First-principles data

compound & case & theory & remark & result \\
\hline
bare amorphous InGaZnO4 & surface O atom (bonded to 3 Zn, and to Al of the adsorbate; 1.6 Å below the adsorbate-free surface's top heavy atom) beside reacted AlEt3 (split into C4H10Al (on O) and C2H5 (on Ga)), coverage 0.86 per nm² & r²SCAN ΔSCF on r²SCAN+rVV10 geometries & its lab check passed, but had no case like this; one small patch, and a learned potential made the glass; other products may be lower & core-level O 1s binding energy (from the vacuum level of the adsorbate-free surface, calibrated to one measured line) 536.84 eV; core-level O 1s binding-energy shift (relative to the substrate's own line) 0.80 eV; initial-state part of the O 1s shift (relative to the substrate's own line) 0.57 eV; final-state (screening) part of the O 1s shift (relative to the substrate's own line) 0.23 eV \\
Si(100)-(2×1), with one OH and one H on each dimer, and every OH on the same side of the row & surface O atom (bonded to H and Si, and to Zr of the adsorbate; donating an H bond to N; level with the adsorbate-free surface's top heavy atom) beside intact adsorbed Zr(NMe2)4, coverage 0.85 per nm² & HSE06 ΔSCF on r²SCAN+rVV10 geometries & its lab check passed, but had no case like this; at best metastable, as a reacted form is lower & core-level O 1s binding energy (from the vacuum level of the adsorbate-free surface, calibrated to one measured line) 536.43 eV \\
pristine TiN (100) facet & O atom (bonded to C; 6.2 Å above the adsorbate-free surface's top heavy atom) of intact adsorbed Mo(CO)6, surface coverage 0.86 nm⁻² & RPBE ΔSCF on r²SCAN+rVV10 geometries & its lab check passed, but had no case like this; a charge-transfer final state, so the main line may lie higher & core-level O 1s binding energy (from the Fermi level, calibrated to one measured line) 533.12 eV \\
GaAs(110), with one OH on each top Ga and one H on each top As & surface O atom (bonded to Ga, and to Hf of the adsorbate; level with the adsorbate-free surface's top heavy atom) beside the adsorbed product of the step O-H* + Hf(NMe2)4 → O-Hf(NMe2)3* + HNMe2, coverage 0.74 per nm² & PBEsol ΔSCF on r²SCAN+rVV10 geometries & its lab check passed, but had no case like this; the surface is metastable, as it has a lower form; the product may have lower forms & core-level O 1s binding energy (from the vacuum level of the adsorbate-free surface, calibrated to one measured line) 534.44 eV \\
amorphous SiO2 bearing 4.1 OH groups per square nanometer & O atom (in C2F3O2; bonded to C, and to Si of the surface) of the adsorbed product of the step OH* + CF3COOH → O2CCF3* + H2O, surface coverage 0.69 nm⁻² & HSE06 ΔSCF on r²SCAN+rVV10 geometries & its lab check passed, but had no case like this; one small patch, and a learned potential made the glass; the surface is metastable, as it has a lower form; the product may have lower forms & core-level O 1s binding energy (from the vacuum level of the adsorbate-free surface, calibrated to one measured line) 539.82 eV; core-level O 1s binding-energy shift (relative to the substrate's own line) 1.65 eV \\
amorphous HfO2 with 6.7 OH per nm² & surface O atom (bonded to H and Hf, and to Al of the adsorbate; donating an H bond to O; 0.1 Å below the adsorbate-free surface's top heavy atom) beside intact adsorbed AlMe3, coverage 0.84 per nm² & PBEsol ΔSCF on r²SCAN+rVV10 geometries & its lab check passed, but had no case like this; one small patch, and a learned potential made the glass; a bond of the surface opens & core-level O 1s binding energy (from the vacuum level of the adsorbate-free surface, calibrated to one measured line) 535.88 eV; core-level O 1s binding-energy shift (relative to the substrate's own line) 1.36 eV \\
adsorbate-free Al(111) & O atom (bonded to C, and to Al of the surface; accepting an H bond from O) of intact adsorbed acetylacetone (enol), surface coverage 0.91 nm⁻² & r²SCAN ΔSCF on r²SCAN+rVV10 geometries & its lab check passed, but had no case like this & core-level O 1s binding energy (from the Fermi level, calibrated to one measured line) 531.42 eV \\
TiN(001)–amorphous HfO2–TiN(001) junction with O added at an areal density of 5.2 nm⁻² & O atom (bonded to 3 Hf at 2.03 to 2.16 Å; 2.2 Å from the defect's centre; 4.1 Å into the amorphous HfO2 from the electrode's outer plane) at an O vacancy (4.2 Å into the amorphous HfO2 from the electrode's outer plane) in a stack & r²SCAN ΔSCF & atoms' shifts narrowly missed their lab check; one small model of the interface; the stack has a lower, rebuilt form; includes a wider rearrangement of the stack; the oxide's binding energies are probably too high & core-level O 1s binding energy (from the Fermi level, calibrated to one measured line) 530.56 eV \\
fluorinated wurtzite ZnO(10-10), with 11.9 F per nm² & surface O atom (bonded to 4 Zn; 2.6 Å below the surface's top heavy atom; one of 4 alike) & PBEsol ΔSCF on r²SCAN+rVV10 geometries & its lab check passed, but had no case like this; the surface is metastable, as it has a lower form & core-level O 1s binding energy (from the vacuum level, calibrated to one measured line) 537.06 eV; core-level O 1s binding-energy shift (relative to the substrate's own line) -0.14 eV \\
hydroxylated α-Al2O3 (0001) facet with bridge-bonded OH at a surface concentration of 15.3/nm² & surface O atom (bonded to H and 2 Al, and to Hf of the adsorbate; donating 2 H bonds to O; level with the adsorbate-free surface's top heavy atom; one of 3 alike) beside intact adsorbed HfCl4, surface coverage 0.73 nm⁻² & r²SCAN ΔSCF on r²SCAN+rVV10 geometries & its lab check passed, but had no case like this & core-level O 1s binding energy (from the vacuum level of the adsorbate-free surface, calibrated to one measured line) 536.15 eV; core-level O 1s binding-energy shift (relative to the substrate's own line) 1.91 eV; initial-state part of the O 1s shift (relative to the substrate's own line) 1.53 eV; final-state (screening) part of the O 1s shift (relative to the substrate's own line) 0.38 eV \\
gaseous isopropoxodimethylaluminium (AlMe2(OiPr)) & O atom (bonded to C and Al), free molecule & RPBE ΔSCF on r²SCAN+rVV10 geometries & its lab check passed, but lacked some of these elements & core-level O 1s binding energy (from the vacuum level, calibrated to one measured line) 536.70 eV; core-level O 1s binding-energy shift (relative to O bonded to 2 H in gaseous H2O) -3.20 eV \\
bare Ru(0001) & O atom (in O3Ru; bonded to Ru) of the adsorbed product of the step RuO4 → RuO3* + O*, coverage 0.99 per nm² & r²SCAN ΔSCF on r²SCAN+rVV10 geometries & its lab check passed, but had no case like this; the product may have lower forms & core-level O 1s binding energy (from the Fermi level, calibrated to one measured line) 529.42 eV \\
pristine InP (110) facet & O atom (bonded to P and 2 In of the surface) of reacted O3 (split into 3 × O (on In and P)), surface coverage 0.68 nm⁻² & HSE06 ΔSCF on r²SCAN+rVV10 geometries & its lab check passed, but had no case like this; other products may be lower & core-level O 1s binding energy (from the vacuum level of the adsorbate-free surface, calibrated to one measured line) 535.63 eV \\
hydroxylated monoclinic ZrO2(-111), with 4.5 bridging OH per nm² & O atom (in C2H7NOZr; bonded to H and Zr) of the adsorbed product of the step (O)2Zr(NMe2)2* + H2O → (O)2Zr(NMe2)(OH)* + HNMe2 (earlier: Zr(NMe2)4 binds at O-H and loses NMe2 as HNMe2, then the grafted group loses NMe2 as HNMe2 to another O-H), coverage 0.75 per nm² & PBEsol ΔSCF on r²SCAN+rVV10 geometries & its lab check passed, but had no case like this; the product may have lower forms & core-level O 1s binding energy (from the vacuum level of the adsorbate-free surface, calibrated to one measured line) 536.15 eV; core-level O 1s binding-energy shift (relative to the substrate's own line) 1.32 eV \\
amorphous Al2O3 with an orthorhombic Hf0.5Zr0.5O2(100) overlayer & mean line of the regular O atoms inside the orthorhombic Hf0.5Zr0.5O2 in a stack & r²SCAN ΔSCF on HSE06 geometries & one small model of the interface; the alloy is an ordered stand-in & core-level O 1s binding energy (from the valence band maximum of orthorhombic Hf0.5Zr0.5O2, calibrated to one measured line) 527.98 eV \\
bare anatase TiO2(101) & O atom (in ClMoO2; bonded to Mo) of the adsorbed product of the step MoO2Cl2 → MoO2Cl* + Cl*, coverage 0.86 per nm² & r²SCAN ΔSCF on r²SCAN+rVV10 geometries & its lab check passed, but had no case like this; the product may have lower forms & core-level O 1s binding energy (from the vacuum level of the adsorbate-free surface, calibrated to one measured line) 536.80 eV; core-level O 1s binding-energy shift (relative to the substrate's own line) 1.22 eV; initial-state part of the O 1s shift (relative to the substrate's own line) 0.96 eV; final-state (screening) part of the O 1s shift (relative to the substrate's own line) 0.26 eV \\
bare RuAl(110) & O atom (bonded to C, and to Ru of the surface; one of 2 alike) of intact adsorbed CoCp(CO)2, coverage 1.00 per nm² & r²SCAN ΔSCF on r²SCAN+rVV10 geometries & its lab check passed, but had no case like this & core-level O 1s binding energy (from the Fermi level, calibrated to one measured line) 530.83 eV \\
Mo(110) with half a monolayer of O adsorbed at three-fold hollows in a (2×1) pattern & O atom (bonded to H and S; donating an H bond to O) of intact adsorbed MeSO3H, surface coverage 0.89 nm⁻² & RPBE ΔSCF on r²SCAN+rVV10 geometries & its lab check passed, but had no case like this; at best metastable, as a reacted form is lower & core-level O 1s binding energy (from the Fermi level, calibrated to one measured line) 533.16 eV \\
SiO2 on the Si3N4 substrate & mean line of the regular O atoms inside the amorphous SiO2 in a stack & HSE06 ΔSCF & one small model of the interface & core-level O 1s binding energy (from the valence band maximum of amorphous Si3N4, calibrated to one measured line) 530.97 eV \\
bare Rh(111) & O atom (bonded to H and O) of intact adsorbed H2O2, coverage 1.01 per nm² & RPBE ΔSCF on r²SCAN+rVV10 geometries & at best metastable, as a reacted form is lower & core-level O 1s binding energy (from the Fermi level, calibrated to one measured line) 531.63 eV \\
p(2×2)-O/Ir(111) (0.25 ML, fcc hollow) & surface O atom (bonded to Ir, and to C and Al of the adsorbate; 0.9 Å above the adsorbate-free surface's top heavy atom) beside reacted AlMeCl2 (split into AlCl2 (on Ir and O) and CH3 (on O)), surface coverage 0.98 nm⁻² & RPBE ΔSCF on r²SCAN+rVV10 geometries & its lab check passed, but had no case like this; other products may be lower & core-level O 1s binding energy (from the Fermi level, calibrated to one measured line) 531.10 eV \\
pristine p(2×2)-reconstructed Ge(100) with buckled dimers & O atom (bonded to 3 Ge of the surface) of reacted O2 (split into 2 × O (on Ge)), surface coverage 0.78 nm⁻² & HSE06 ΔSCF on r²SCAN+rVV10 geometries & other products may be lower & core-level O 1s binding energy (from the vacuum level of the adsorbate-free surface, calibrated to one measured line) 535.41 eV \\
pristine Cu2O (111) facet & surface O atom (bonded to 4 Cu; 1.1 Å below the surface's top heavy atom; one of 4 alike) & PBEsol ΔSCF on r²SCAN+rVV10 geometries & its lab check passed, but had no case like this; another termination may be more stable; the surface is metastable, as it has a lower form & core-level O 1s binding energy (from the vacuum level, calibrated to one measured line) 536.41 eV; core-level O 1s binding-energy shift (relative to the substrate's own line) 0.40 eV \\
hydroxylated rutile SnO2(110), with 4.7 terminal OH and 4.7 bridging OH per nm² & surface O atom (bonded to 3 Sn; 2.2 Å below the surface's top heavy atom; one of 6 alike) & r²SCAN ΔSCF on r²SCAN+rVV10 geometries & its lab check passed, but had no case like this & core-level O 1s binding energy (from the vacuum level, calibrated to one measured line) 536.01 eV; core-level O 1s binding-energy shift (relative to the substrate's own line) 0.01 eV; initial-state part of the O 1s shift (relative to the substrate's own line) -0.19 eV; final-state (screening) part of the O 1s shift (relative to the substrate's own line) 0.20 eV \\
OH-terminated 4H-SiC(0001) (one OH per surface Si atom) & surface O atom (bonded to Si, and to Si of the adsorbate; 0.1 Å above the adsorbate-free surface's top heavy atom) beside the adsorbed product of the step O-H* + SiMe3(NMe2) → O-SiMe3* + HNMe2, surface coverage 1.02 nm⁻² & PBEsol ΔSCF on r²SCAN+rVV10 geometries & its lab check passed, but had no case like this; an idealized termination; the product may have lower forms & core-level O 1s binding energy (from the vacuum level of the adsorbate-free surface, calibrated to one measured line) 536.18 eV \\
bare Ta(110) & O atom (bonded to H and C, and to 2 Ta of the surface) of intact adsorbed MeOH, coverage 0.81 per nm² & PBEsol ΔSCF on r²SCAN+rVV10 geometries & at best metastable, as a reacted form is lower & core-level O 1s binding energy (from the Fermi level, calibrated to one measured line) 533.87 eV \\
a-Al2O3 between two Mo(110) contacts (6.2 extra O/nm²) & O atom (bonded to 1 Al at 1.81 Å and 2 Mo at 1.97 to 2.06 Å; 2.5 Å from the defect's centre; 1.3 Å outside the electrode's outer plane) at a Mo vacancy (0.3 Å outside the electrode's outer plane) in a stack & r²SCAN ΔSCF & atoms' shifts narrowly missed their lab check; one small model of the interface; the stack has a lower, rebuilt form; the oxide's binding energies are probably too high & core-level O 1s binding energy (from the Fermi level, calibrated to one measured line) 530.12 eV \\
hydroxyl-terminated beta-Ga2O3 (010) surface carrying 5.8 OH/nm² at terminal sites and 5.8 OH/nm² at bridging sites & surface O atom (bonded to 2 Ga, and to Ga of the adsorbate; 1.7 Å below the adsorbate-free surface's top heavy atom; one of 2 alike) beside the adsorbed product of the step (O)2GaEt* + H2O → (O)2Ga(OH)* + C2H6 (earlier: GaEt3 binds at O-H and loses Et as C2H6, then the grafted group loses Et as C2H6 to another O-H), surface coverage 0.73 nm⁻² & HSE06 ΔSCF on r²SCAN+rVV10 geometries & its lab check passed, but had no case like this; the product may have lower forms & core-level O 1s binding energy (from the vacuum level of the adsorbate-free surface, calibrated to one measured line) 535.73 eV; core-level O 1s binding-energy shift (relative to the substrate's own line) -0.02 eV \\